## MgSnSeTe (R3m)
DFT (LDA) results
remark: doubtful: the gap is so narrow that the bands may be inverted
hole mass (harmonic mean over directions): 0.174 m_e

## VInCs4P4 (I222)
DFT-PBE results
remark: doubtful: the gap is so narrow that the bands may be inverted
hole mass (harmonic mean over directions): 0.813 m_e

## hexagonal CrSi2, -1.2% [0001] uniaxial strain
DFT-PBEsol results
hole mass (harmonic mean over directions): 1.050 m_e
energy relative to the unstrained cell: 2.094 meV/atom
uniaxial stress, positive in tension: -4.885 GPa
experimental value: unstrained CrSi2 (C40, P6222): hole mass 3.2 m_e (density-of-states)

## AlIn2N3 (I-4m2)
DFT (LDA) results
hole mass (harmonic mean over directions): 0.249 m_e
shear modulus (Hill average): 65.89 GPa
Young's modulus (Hill average): 173.4 GPa
elastic constant C11: 271.3 GPa
elastic constant C12: 66.55 GPa

## MgZn2Te3 (Imm2), +3% biaxial strain in the (001) plane
DFT-r2SCAN results
hole mass (harmonic mean over directions): 0.297 m_e
energy relative to the unstrained cell: 8.919 meV/atom
mean in-plane stress, positive in tension: 1.524 GPa

## InScYN3 (Imm2)
PW91 results
remark: doubtful
hole mass (harmonic mean over directions): 0.617 m_e

## BaS2 (C2/c)
DFT-PBE results
remark: doubtful
hole mass (harmonic mean over directions): 1.545 m_e

## ordered Hf0.25Ti0.75O2 (Immm), +3.6% (001) biaxial strain
DFT-PBE results
hole mass (harmonic mean over directions): 2.410 m_e
energy relative to the unstrained cell: 46.11 meV/atom
mean in-plane stress, positive in tension: 17.30 GPa

## Li2H6SeSO10 (P1), +0.8% biaxial strain in the (010) plane
r²SCAN+D3(BJ)-ATM results
remark: doubtful: this method may have relaxed the cell to another structure than the given one
hole mass (harmonic mean over directions): 4.250 m_e
energy relative to the unstrained cell: 0.253 meV/atom
mean in-plane stress, positive in tension: 0.533 GPa

## w-BN
DFT (LDA) results
hole mass (harmonic mean over directions): 0.701 m_e

## ordered Ge0.5Si0.5O2 (F-43m)
DFT-PBE results
remark: doubtful
hole mass (harmonic mean over directions): 1.742 m_e

## galena (PbS) (Fm-3m), +0.8% [001] uniaxial strain
DFT-PBE results
hole mass (harmonic mean over directions): 0.112 m_e
experimental value: unstrained PbS (Fm-3m): hole mass 0.1 m_e